DFT results

* ordered Ba₀.₂₅Sr₀.₇₅Te₀.₅Se₀.₅ (R3m, #160), Rb at the Sr position: r2SCAN, against HSE06's band edges depth ΔE of the deepest defect level from the closer of Ec and Ev 0.33 eV, acceptor transition level relative to the valence band maximum 0.33 eV, classical capture barrier 2.62 eV, E_peak of the acceptor emission 1.82 eV
* Li2AgI3 (C2/m), Te on I's site: r2SCAN+rVV10, against HSE06's band edges depth ΔE of the deepest defect level from the closer of Ec and Ev 1.11 eV, acceptor transition level relative to the valence band maximum 1.11 eV, classical capture barrier 1.72 eV, E_peak of the acceptor emission 1.93 eV